First-principles data

[rev-vdW-DF2//r2SCAN+rVV10] Ru(0001) (clean surface), reaction HfCp(NMe2)3 → C11H22HfN3* + H* (by C-H scission; HfCp(NMe2)3 = (cyclopentadienyl)tris(dimethylamido)hafnium) at a full inhibitor layer of benzaldehyde (bound by benzaldehyde → C7H5O* + ½ H2; 2.5 per nm²), less one molecule per cell,, 1.57 nm² cell (remark: not checked against measurements): ΔEr for forming the adsorbed products from the non-interacting reactants = -0.70 eV
[optB88-vdW//rev-vdW-DF2] reaction cyclo[CH2CHCHCHCHCH]* → C6H6* + H* on Rh(111) precovered with 7.9 CO per nm², 1.01 nm² cell (remark: not checked against measurements): reaction energy at infinite separation of the adsorbed species = -0.55 eV
[rev-vdW-DF2] W(110) surface reaction step WOCl₄(s) + BH₂(s) → WOCl₃(s) + BH₂Cl(s), with (s) denoting an adsorbed surface species (remark: this method puts whole depositions too far uphill): reaction energy at infinite separation of the adsorbed species = -0.40 eV
[rev-vdW-DF2] bond scission in Ta(NH₂)Br₂* to give TaBr₂* and NH₂* on the N-terminated ε-TaN(101̄1) slab (remark: this method puts whole depositions too far uphill): reaction energy at infinite separation of the adsorbed species = -0.29 eV
[r2SCAN+rVV10//rev-vdW-DF2] bond scission in CHNH₂* yielding CNH₂* + H* on Si-terminated TiSi(210) (axes chosen so that b < c < a) (remark: not checked against measurements): reaction energy at infinite separation of the adsorbed species = 0.42 eV
[r2SCAN+rVV10] RuAl(110) with 6.0 Cl per nm² on its terrace, etch step *AlCl2 + *Cl → AlCl3(g) (the Al is an adatom, and takes Cl from the terrace), 1.00 nm² cell (remark: not checked against measurements; its electronic state is in doubt; r2SCAN+rVV10's magnetism here may be an artefact): energy of reaction with the products at infinite separation = 2.46 eV, energy of reaction to the adsorbed products, desorption energy not included = 0.22 eV, desorption energy of the product molecule = 2.24 eV, reaction energy to the adsorbed product in its lowest form found = 0.14 eV, desorption energy of the gaseous product relative to its most stable adsorbed state found = 2.32 eV
[RPBE//rev-vdW-DF2] the reaction CH2C* → CH2* + C* on Hf/N-terminated HfN(100) (remark: not checked against measurements; the program warned about an electronic state): reaction energy at infinite separation of the adsorbed species = 0.71 eV
[ωB97M-V//r2SCAN+rVV10] hydroxylated m-ZrO₂(1̄11) with 4.5 bridging OH/nm², reaction O-[C3H9Si]* + MoO2Cl2 → O-MoO2Cl* + [C3H9Si]Cl at a full inhibitor layer of (dimethylamino)trimethylsilane (bound by SiMe3(NMe2) + H* → SiC3H9* + C2H7N; 3.0 per nm²), 1.33 nm² cell (remark: not checked against measurements): ΔEr for forming the adsorbed products from the non-interacting reactants = -1.07 eV, ΔEr for non-interacting reactants going to non-interacting products = -0.72 eV